Simulation summary

Calculations on the fcc Cu(111) / D022 Al3V(112) junction (lower crystal first, 19:4 ratio of surface cells, max. strain 2%, 23° between close-packed directions of adjacent crystals) with DFT-r2SCAN (remark: an idealized interface) yield an interlayer spacing (between the lower Cu and the upper Al3V) of 2.19 Å, a shortest Cu-Al distance (between the lower Cu and the upper Al3V) of 2.38 Å and a shortest Cu-V distance (between the lower Cu and the upper Al3V) of 2.42 Å.
Calculations on the fcc-Rh(111)/bcc-Mo(110) (4 ML)/fcc-Rh(111) junction (layers given from bottom to top, coincidence supercell of 6:5:6 surface cells, strain ≤ 3%, close-packed directions rotated by 19° then 19° from one crystal to the next, leads in twin orientation) with DFT-r2SCAN (remark: an idealized interface; a lower structure may exist) yield an interlayer spacing (between the lower Rh and the Mo) of 2.24 Å and a shortest Rh-Mo distance (between the lower Rh and the Mo) of 2.42 Å.
Calculations on the fcc Rh(111) / D022 Al3Ti(112) junction (lower crystal first, 13:3 ratio of surface cells, max. strain 2.2%, 21° between close-packed directions of adjacent crystals) with DFT-r2SCAN (remark: an idealized interface) yield an interlayer spacing (between the lower Rh and the upper Al3Ti) of 2.11 Å, a shortest Rh-Al distance (between the lower Rh and the upper Al3Ti) of 2.36 Å and a shortest Rh-Ti distance (between the lower Rh and the upper Al3Ti) of 2.28 Å.
With DFT-r2SCAN, we obtain for the Rh/Ti/Rh via interface, fcc Rh(111) on both sides, with 7 atomic planes of hcp Ti(0001) (layers given from bottom to top, coincidence supercell of 16:13:16 surface cells, strain ≤ 1%, close-packed directions rotated by 14° then 14° from one crystal to the next, leads in twin orientation) (remark: an idealized interface) an interlayer spacing (between the Ti and the upper Rh) of 2.10 Å and a shortest Ti-Rh distance (between the Ti and the upper Rh) of 2.28 Å.
Calculations on the hcp Ru(0001) / 7 atomic planes of N-terminated WC-type TaN(0001) / hcp Ru(0001) junction (bottom/middle/top, surface cell ratio 16:13:16, ε_max = 1.4%, in-plane rotation of close-packed rows between adjacent crystals 14° (lower interface), 14° (upper interface)) with DFT-r2SCAN (remark: an idealized interface) yield an interlayer spacing (between the TaN and the upper Ru) of 1.80 Å, a shortest N-Ru distance (between the TaN and the upper Ru) of 1.98 Å and a shortest Ta-Ru distance (between the TaN and the upper Ru) of 2.99 Å.
With DFT-r2SCAN, we obtain for the Ti-terminated rock-salt TiN(111) / bcc W(110) junction (bottom-up layer order, 9:10 surface-cell ratio, up to 0.9% applied strain, close-packed rows parallel) (remark: an idealized interface) an interlayer spacing (between the lower TiN and the upper W) of 2.34 Å, a shortest N-W distance (between the lower TiN and the upper W) of 3.57 Å and a shortest Ti-W distance (between the lower TiN and the upper W) of 2.71 Å.
With DFT-r2SCAN, we obtain for the bcc Mo(110) / D513 Cu2Al3(11-20) junction (lower crystal first, 11:2 ratio of surface cells, max. strain 2.3%, 9° between close-packed directions of adjacent crystals) (remark: an idealized interface; a lower structure may exist) an interlayer spacing (between the lower Mo and the upper Cu2Al3) of 2.19 Å, a shortest Mo-Al distance (between the lower Mo and the upper Cu2Al3) of 2.61 Å and a shortest Mo-Cu distance (between the lower Mo and the upper Cu2Al3) of 2.62 Å.
With DFT-r2SCAN, we obtain for the bcc Mo(110) / R-3m CaSi2(11-20) junction (lower crystal first, 10:1 ratio of surface cells, max. strain 1.4%, 1° between close-packed directions of adjacent crystals) (remark: an idealized interface) an interlayer spacing (between the lower Mo and the upper CaSi2) of 2.15 Å, a shortest Mo-Si distance (between the lower Mo and the upper CaSi2) of 2.51 Å and a shortest Mo-Ca distance (between the lower Mo and the upper CaSi2) of 3.01 Å.